Computed values

Within r2SCAN+SOC, SrIr2Ge2 in I4/mmm is found to have an electronic DOS in a window of about ±0.4 eV centered on the Fermi energy of 0.265 states/eV per atom. AgInSTe in Cc was studied in MS1, where its electron effective mass m* equals 0.08 m0. Li2MoOF5 in Cm was studied in revM11, where its calculated E_gap (HOMO-LUMO) equals 9.831 eV and its largest single-site spin moment (m_max) equals 0.946 μ_B. Within PBEsol, SrCuGaSi2 in I-4m2 is found to have a V/N of 18 Å³/atom.